## amorphous InGaZnO4 with a low mass density of 5.24 g cm⁻³, O atom (bonded to 2 In and 1 Ga; 1.64 Å from the defect) at interstitial H (charge -1; as a hydroxyl; nearest metals Ga at 2.5 Å, In at 2.6 Å, In at 2.9 Å, Ga at 2.9 Å and In at 3.0 Å)
DFT-r2SCAN results
remark: not checked against measurements; a learned potential made the glass; metals trap two of the electrons, and in HSE06 such forms are almost never as stable as charge +1; includes a lasting rearrangement of the glass; without the cell's charged background, about 0.2 eV higher per unit of positive charge; with the core hole its sign may differ
initial-state O 1s binding-energy shift (relative to its element's mean in the defect-free film): -0.07 eV
initial-state O 1s binding-energy shift (relative to the same atom without the defect): 0.44 eV